Simulation summary

* Pmc2<sub>1</sub> InGaN<sub>2</sub>(100) [wurtzite (11-20)] deposited on Pnma LaYO<sub>3</sub>(110): r2SCAN+rVV10 work of separation 1.97 J/m², d<sub>min</sub> (film–substrate) 1.88 Å, interface dipole 2.91 eV
* I4/mcm Zr<sub>2</sub>Ni(110) deposited on Cmcm ZrSi<sub>2</sub>(010): r2SCAN+rVV10 work of separation 4.53 J/m², d<sub>min</sub> (film–substrate) 2.69 Å, ΔΦ (film relative to the substrate) -1.99 eV
* Fm-3m Al(111) on P63/mmc Ti3Al(0001): r2SCAN+rVV10 work of separation 3.81 J/m², d<sub>min</sub> (film–substrate) 2.78 Å, ΔΦ (film relative to the substrate) -0.160 eV
* P6<sub>3</sub>/mmc GaS(0001) deposited on P6<sub>3</sub>mc PbI<sub>2</sub>(0001) [4H polytype]: r2SCAN+rVV10 work of separation 0.181 J/m², d<sub>min</sub> (film–substrate) 3.71 Å, interface dipole 0.0242 eV
* Ir(111)/GaPO<sub>4</sub>(01−12) (berlinite type): r2SCAN+rVV10 (remark: this method failed a lab check: a work of adhesion's change between two substrates) work of separation 1.08 J/m², W<sub>ad</sub> (capped at 2γ_metal) 1.08 J/m², Young's contact angle 129 °
* I4<sub>1</sub>/amd CaCrO<sub>4</sub>(110) deposited on R-3m B<sub>6</sub>P(0001): r2SCAN+rVV10 work of separation 2.37 J/m², d<sub>min</sub> (film–substrate) 1.41 Å, interface dipole -0.145 eV
* Fd-3m MgSc<sub>2</sub>S<sub>4</sub>(100) deposited on Fm-3m MgS(100), coincidence cell 2: r2SCAN+rVV10 work of separation 0.370 J/m², d<sub>min</sub> (film–substrate) 2.53 Å, interface dipole 1.11 eV
* F-43m CuCl(110) deposited on P6<sub>3</sub>mc AlN(11-20): r2SCAN+rVV10 work of separation 1.14 J/m², d<sub>min</sub> (film–substrate) 1.93 Å, interface dipole 0.686 eV
* P-6m2 WN(10-10) deposited on Ia-3 Mg<sub>3</sub>P<sub>2</sub>(110): r2SCAN+rVV10 (remark: this method failed a lab check: work of separation) work of separation 1.19 J/m²
* Pmc21 ScAlN2(110) [wurtzite (10-10)] on I-42d CuAlTe2(110): r2SCAN+rVV10 work of separation 1.29 J/m², d<sub>min</sub> (film–substrate) 1.82 Å, interface dipole -1.86 eV
* Ia-3 Mg3P2(110) on F-43m ZnTe(110): r2SCAN+rVV10 work of separation 1.23 J/m², d<sub>min</sub> (film–substrate) 2.33 Å, interface dipole -0.627 eV
* Fm-3m NaF(100) deposited on I-42d CuGaS<sub>2</sub>(101): r2SCAN+rVV10 work of separation 0.234 J/m², d<sub>min</sub> (film–substrate) 2.16 Å, interface dipole -0.919 eV